Computed values

•Si≡Si3 defect near the HfSiO₄/Si(001) interface, 0.5 Å into the Si from interface 2, the lower (001) face of Si against HfSiO4, total charge 0, reaction: Si-F + H2O → Si-OH + HF
functional: RPBE + transition-state theory with a kT/h prefactor
remark: one path at one site in one model; an end point may not be fully relaxed; not checked against measurements
log10 of the zero-point-corrected forward rate per second (at 125 °C): 7.6
log10 of the zero-point-corrected forward rate per second (at 400 °C): 10.0
log10 of the zero-point-corrected reverse rate per second (at 125 °C): 5.8
log10 of the zero-point-corrected reverse rate per second (at 400 °C): 8.9

Si dangling bond with two Si and one O back bonds near the Si(001)/Al₂O₃ interface, 0.6 Å into the Si from interface 1, the upper (001) face of Si against Al2O3, total charge -1, reaction: Si-H → H in one of that atom's back bonds
functional: HISS + transition-state theory with a kT/h prefactor
remark: one path at one site in one model; a carrier stays in the bands, so the reacting atoms have another charge; the same calculation in HSE06 missed its lab check
log10 of the zero-point-corrected forward rate per second (at 125 °C): -15.2
log10 of the zero-point-corrected forward rate per second (at 400 °C): -3.5

Si dangling bond with back-bonds to two Si and one Ge near the interface between SiO₂ and Si₀.₇₅Ge₀.₂₅(110) pseudomorphic to Si, 0.8 Å into the Si0.75Ge0.25 from interface 2, total charge +1, reaction: Si-H + H in a bond of the channel → bare Si + H2
functional: r²SCAN + transition-state theory with a kT/h prefactor
remark: one path at one site in one model; the reactants have a lower arrangement; the same calculation in HSE06 missed its lab check
log10 of the zero-point-corrected forward rate per second (at 125 °C): 5.9
log10 of the zero-point-corrected forward rate per second (at 400 °C): 9.0

regular Si–O bond near the m-HfO₂(001)/a-SiO₂ interface, 0.6 Å into the amorphous SiO2 from interface 2, total charge 0, reaction: Si-O + H2 → Si-H + H-O
functional: r²SCAN + transition-state theory with a kT/h prefactor
remark: one path at one site in one model; the bonds that change differ from those named; not checked against measurements
log10 of the zero-point-corrected forward rate per second (at 125 °C): -27.1
log10 of the zero-point-corrected forward rate per second (at 400 °C): -10.5
log10 of the zero-point-corrected reverse rate per second (at 125 °C): 3.2
log10 of the zero-point-corrected reverse rate per second (at 400 °C): 7.4

an N dangling bond (backed by two Ga and one Al) near the interface of SiO2 on the polar faces of Al0.25Ga0.75N, 0.8 Å into the Al0.25Ga0.75N from interface 2, the N face, (000-1), of Al0.25Ga0.75N against SiO2, total charge 0, reaction: N-H → bare N + H on a nearby anion
functional: RPBE + transition-state theory with a kT/h prefactor
remark: one path at one site in one model; not checked against measurements
log10 of the zero-point-corrected forward rate per second (at 125 °C): -1.1
log10 of the zero-point-corrected forward rate per second (at 400 °C): 4.9

an O vacancy near the interface of SiO2 on the polar faces of 4H-SiC (model 3), 0.6 Å into the amorphous SiO2 from interface 1, the Si face, (0001), of 4H-SiC against SiO2, total charge 0, reaction: Si-Si + H2 → Si-H + H-Si
functional: r²SCAN + transition-state theory with a kT/h prefactor
remark: one path at one site in one model; not checked against measurements
log10 of the zero-point-corrected forward rate per second (at 125 °C): -21.0
log10 of the zero-point-corrected forward rate per second (at 400 °C): -6.9
log10 of the zero-point-corrected reverse rate per second (at 125 °C): -1.7
log10 of the zero-point-corrected reverse rate per second (at 400 °C): 4.5

SiO₂ on (001)-oriented Si, Si dangling bond (backed by three Si, a centre of the Pb family) near the interface, 0.9 Å into the Si from interface 1, total charge 0, reaction: Si-H + HF → Si-F + H2
functional: r²SCAN + transition-state theory with a kT/h prefactor
remark: one path at one site in one model; not checked against measurements
log10 of the zero-point-corrected forward rate per second (at 125 °C): -3.3
log10 of the zero-point-corrected forward rate per second (at 400 °C): 3.5
log10 of the zero-point-corrected reverse rate per second (at 125 °C): -15.6
log10 of the zero-point-corrected reverse rate per second (at 400 °C): -3.7

oxygen vacancy near the interface of (0001)-oriented Al₀.₂₅Ga₀.₇₅N with Al₂O₃, 1.1 Å into the amorphous Al2O3 from interface 2, the N face, (000-1), of Al0.25Ga0.75N against Al2O3, total charge +2, reaction: among the atoms of H in the O vacancy + H on a nearby anion, a step that breaks Al-O, Al-O, O-Al and O-H and forms O-H
functional: r²SCAN + transition-state theory with a kT/h prefactor
remark: one path at one site in one model; a more direct path may be much lower; not checked against measurements
log10 of the zero-point-corrected forward rate per second (at 125 °C): -6.2
log10 of the zero-point-corrected forward rate per second (at 400 °C): 1.9
log10 of the zero-point-corrected reverse rate per second (at 125 °C): -10.6
log10 of the zero-point-corrected reverse rate per second (at 400 °C): -0.8

an O vacancy near the interface of amorphous Al2O3 on SnO(001), 7.6 Å into the SnO from interface 1, total charge 0, reaction: the O vacancy + H2 → 2 H on its cations
functional: r²SCAN+rVV10 + transition-state theory with a kT/h prefactor
remark: one path at one site in one model; not checked against measurements
log10 of the zero-point-corrected forward rate per second (at 125 °C): 10.1
log10 of the zero-point-corrected forward rate per second (at 400 °C): 11.5
log10 of the zero-point-corrected reverse rate per second (at 125 °C): -0.6
log10 of the zero-point-corrected reverse rate per second (at 400 °C): 5.1

•Ge≡Ge3 defect near the GeO₂/Ge(110) interface, 0.8 Å into the Ge from interface 2, total charge 0, reaction: Ge• + H2 → Ge-H + H
functional: HISS + transition-state theory with a kT/h prefactor
remark: one path at one site in one model; the released atom ends up bonded, not free; not checked against measurements
log10 of the zero-point-corrected forward rate per second (at 125 °C): -1.1
log10 of the zero-point-corrected forward rate per second (at 400 °C): 4.8
log10 of the zero-point-corrected reverse rate per second (at 125 °C): 3.7
log10 of the zero-point-corrected reverse rate per second (at 400 °C): 7.7